Cd2HgZnS4 in P3m1, trigonal was studied in PBEsol, where its direction-averaged hole mass mh (harmonic mean) equals 0.242 m_e.